With a mean-field microkinetic model on rev-vdW-DF2 (worse than guessing on published processes), we obtain for thermal ALD of RuAl on Al-terminated RuAl(100) from Ru(chd)(CO)3, then Al(CH3CH(CH2)CH3)3 (doses: 10 Pa for 2 s then 100 Pa for 10 s, with 5 s purges, chd: 1,3-cyclohexadiene) (remark: this model missed its lab check; growth from the precursor alone may be false; the model has no sink for the precursor's carbon, so any that stays limits growth; the cycles deposit an excess of the co-reactant's metal, with solid Al2O3 favoured; the co-reactant alone keeps depositing its own metal) a net Al deposition per ALD cycle at 200 °C of 140 atoms/nm² and a net Al deposition per ALD cycle at 300 °C of 3300 atoms/nm².

Calculations on thermal ALD of CuAl2 on Al/Cu-terminated θ-CuAl2(101) from Cu(hfac)(cod), then AlH(CH3)2 (doses: 10 Pa for 2 s then 100 Pa for 10 s, with 5 s purges, cod: 1,5-cyclooctadiene, hfac: hexafluoroacetylacetonate) with a mean-field microkinetic model on rev-vdW-DF2 (worse than guessing on published processes) (remark: this model missed its lab check; the precursor already loosens a ligand as it lands; the model has no sink for the precursor's carbon, so any that stays limits growth; saturation is unsure, as dense layers rebuild the surface; the cycles deposit an excess of the co-reactant's metal, with solid Al2O3 favoured; the co-reactant alone keeps depositing its own metal; not yet steady) yield a net Al deposition per ALD cycle at 200 °C of 64000 atoms/nm², a net Cu deposition per ALD cycle at 200 °C of 0.042 atoms/nm², a net Al deposition per ALD cycle at 300 °C of 1.6e+06 atoms/nm² and a net Cu deposition per ALD cycle at 300 °C of 0.048 atoms/nm².

Calculations on thermal ALD of NiAl on Al/Ni-terminated NiAl(110) from Ni(iPr-amd)2, then AlCl3, then H2 (doses: 10 Pa for 2 s then 100 Pa for 10 s then 100 Pa for 10 s, with 5 s purges, iPr-amd: N,N'-diisopropylacetamidinate) with a mean-field microkinetic model on RPBE//rev-vdW-DF2 (worse than guessing on published processes) (remark: this model missed its lab check; the precursor already loosens a ligand as it lands; the model has no sink for the precursor's carbon, so any that stays limits growth; no growth of NiAl; that may be false, as this functional puts deposition too far uphill) yield a net Al deposition per ALD cycle at 100 °C of 0.00 atoms/nm², a net Ni deposition per ALD cycle at 100 °C of 0.00 atoms/nm², a net Al deposition per ALD cycle at 200 °C of 0.00 atoms/nm², a net Ni deposition per ALD cycle at 200 °C of 0.00 atoms/nm², a net Al deposition per ALD cycle at 300 °C of 0.00 atoms/nm² and a net Ni deposition per ALD cycle at 300 °C of 0.00 atoms/nm².

Calculations on thermal ALD of CuAl on Al/Cu-terminated η2-CuAl(001) (axes b < c < a) from [CuCl]3, then Al(CH3)3, then H2 (doses: 10 Pa for 2 s then 100 Pa for 10 s then 100 Pa for 10 s, with 5 s purges) with a mean-field microkinetic model on optB88-vdW//rev-vdW-DF2 (worse than guessing on published processes) (remark: this model missed its lab check; growth may be false or begin too cold, as the functionals may put it too far downhill; growth from the precursor alone may be false; saturation is unsure, as dense layers rebuild the surface; self-limited growth, off the film's composition, with solid C favoured; the amount may depend on the film's assumed reach) yield a net Al deposition per ALD cycle at 400 °C of 15 atoms/nm² and a net Cu deposition per ALD cycle at 400 °C of 27 atoms/nm².